orthorhombic CrMoRu [#74] / DFT-LDA / average DOS within approximately ±0.4 eV of the Fermi level 0.811 states/eV per atom